Calculated properties

Formula  Symmetry  Case  Theory  Remark  Result
Mo2N4NbTi  #10  substitutional W on the Mo site (site 2 of 2), 25% W substitution  WC  -  mean density of states in a window of roughly ±0.4 eV centred on E_F 0.342 states/eV per atom
HfO4Ta(11-20) surface  #166  d_slab = 5.3 Å  DFT (PBE)  -  mean distance to the closest neighbouring atom 2.072 Å; slab thickness between the outermost nuclei 3.473 Å; minimum atomic pair distance r_min 2.003 Å
BiGa  -  (110) surface slab, roughly 9 Å in thickness, outermost Bi sites occupied by As  DFT (PBE)  doubtful: the gap is so narrow that the bands may be crossed or inverted  calculated lowest direct bandgap 0.254 eV
ordered Mg0.5Zn0.5O  #12  -  DFT (PBE)  -  volume 9.9 A^3/atom